With r2SCAN, we obtain for TiTaW in P3m1 an electronic density of states near the Fermi level (within about 0.4 eV) of 1.053 states/eV per atom.

Calculations on Zn₆TaTi₂ in P6/mmm with r2SCAN yield an electronic density of states near the Fermi level (within about 0.4 eV) of 0.621 states/eV per atom.

Calculations on a Sr dopant on a Ca site (Sr_Ca) in Al₃PdCa₂ in P6₃/mmc (1/12 substitution) with LDA yield an electronic density of states near the Fermi level (within about 0.4 eV) of 0.442 states/eV per atom.

Calculations on a Bi dopant on a Ge site (Bi_Ge) in PtSnGe in F4̄3m (1/8 substitution) with r2SCAN yield an electronic density of states near the Fermi level (within about 0.4 eV) of 0.405 states/eV per atom.

Calculations on Pd₃Rh₃ScY₅ in Imm2 with HSE06 yield an electronic density of states near the Fermi level (within about 0.4 eV) of 0.448 states/eV per atom and a mixing enthalpy with respect to Fm3̄m Sc₂RhPd and Fm3̄m Y₂RhPd of 14.65 meV/atom.

With r2SCAN, we obtain for a Sc dopant on a Nb site (Sc_Nb) in TaNb₂VO₈ in P2/m (1/4 substitution) an electronic density of states near the Fermi level (within about 0.4 eV) of 0.240 states/eV per atom, a degree of spin polarisation around EF of 66.77 %, a total magnetization of the cell of 5.993 μ_B and a maximum site-projected spin moment of 1.817 μ_B.

With r²SCAN+SOC, we obtain for an Ag dopant on an Au site (Ag_Au) in Au₂Nb₃ in I4/mmm (1/10 substitution) an electronic density of states near the Fermi level (within about 0.4 eV) of 0.627 states/eV per atom.

With optB86b-vdW, we obtain for a Sb dopant on a Sn site (Sb_Sn) in Sn₃Ti₅ in P6₃/mcm (1/12 substitution) an electronic density of states near the Fermi level (within about 0.4 eV) of 0.977 states/eV per atom.

With HSE12, we obtain for a B dopant on a N site (B_N) in Co₂CaSi₂N in I4/mmm (1/5 substitution) an electronic density of states near the Fermi level (within about 0.4 eV) of 0.261 states/eV per atom.

With r²SCAN+D4, we obtain for a neutral missing Cu atom (v_Cu) (next to 10 Cu and 2 Si) in pentacopper silicide in P6̄2m (36-atom supercell) an electronic density of states near the Fermi level (within about 0.4 eV) of 0.316 states/eV per atom.

With r²SCAN+SOC, we obtain for a neutral missing vanadium atom (Va_V) in Pd₄V₃ in P6/mmm (28-atom supercell) an electronic density of states near the Fermi level (within about 0.4 eV) of 0.916 states/eV per atom.

With SG4, we obtain for Ga₂Cu₂Ni₂TiHf in P4̄m2 an electronic density of states near the Fermi level (within about 0.4 eV) of 0.450 states/eV per atom.

With r2SCAN, we obtain for a Ta dopant on a Ti site (Ta_Ti) in CoIrTi₂ in R3̄m (1/16 substitution) an electronic density of states near the Fermi level (within about 0.4 eV) of 0.539 states/eV per atom, a total magnetization of the cell of 0.015 μ_B and a maximum site-projected spin moment of 1.595 μ_B.

Calculations on a Mo dopant on a Sr site (Mo_Sr) in infinite-layer CuSrO₂ in P4/mmm (1/8 substitution) with r2SCAN yield an electronic density of states near the Fermi level (within about 0.4 eV) of 0.158 states/eV per atom and a degree of spin polarisation around EF of 3.94 %.

Calculations on a neutral missing Ti atom (v_Ti) in WTi₂Si₂ in P4/mbm (30-atom supercell) with HSE06 yield an electronic density of states near the Fermi level (within about 0.4 eV) of 0.345 states/eV per atom.

Calculations on AlNb₇B₆ in P1̄ (well-separated dopants) with PBEsol yield an electronic density of states near the Fermi level (within about 0.4 eV) of 0.259 states/eV per atom.

Calculations on neutral antisite vanadium on the Al sublattice in AlCoV₂ in I4/mmm (32-atom supercell) with r²SCAN+rVV10 yield an electronic density of states near the Fermi level (within about 0.4 eV) of 0.783 states/eV per atom, a degree of spin polarisation around EF of 4.04 % and a maximum site-projected spin moment of 1.041 μ_B.

With HISS, we obtain for Ge substituting for Sn in Ba3SnN in Pm-3m (1 in 8) an electronic density of states near the Fermi level (within about 0.4 eV) of 1.040 states/eV per atom.

With r²SCAN+D3(BJ)-ATM, we obtain for a neutral Ti vacancy (next to 3 Cu and 5 Ru) in Ti2Ta2Ru3Cu in R3m (32-atom cell) an electronic density of states near the Fermi level (within about 0.4 eV) of 0.477 states/eV per atom.

Calculations on ScRu2CP in Cmcm with r2SCAN yield an electronic density of states near the Fermi level (within about 0.4 eV) of 0.381 states/eV per atom.

With r²SCAN+SOC, we obtain for Au₂NiSb₆ in P3̄1m an electronic density of states near the Fermi level (within about 0.4 eV) of 0.412 states/eV per atom.

With TM, we obtain for La₂Ag₂SiSn in P3m1 an electronic density of states near the Fermi level (within about 0.4 eV) of 0.287 states/eV per atom.

With GFN1-xTB (tight binding), we obtain for a N dopant on a C site (N_C) in Si₅C in Cmc2₁ (1/6 substitution) an electronic density of states near the Fermi level (within about 0.4 eV) of 0.203 states/eV per atom.

Calculations on a neutral missing Pt atom (v_Pt) in Ga₂PtRh₃ in P2/m (24-atom supercell) with r²SCAN+rVV10 yield an electronic density of states near the Fermi level (within about 0.4 eV) of 0.704 states/eV per atom.